PBEsol on HSE06 geometries gives a silicon–vacancy defect pair (Si_Al–V_Al) in alpha-aluminum(III) oxide (charge -1, spin 1/2, about C1 symmetry, nucleus: Al with 6 O at 1.84 to 1.99 Å, 1.99 Å from the atom with the most spin) a ²⁷Al nuclear quadrupole coupling constant (NQCC) of 3.37 MHz and an integrated spin magnetization in the atom's Voronoi volume of -0.004 electrons.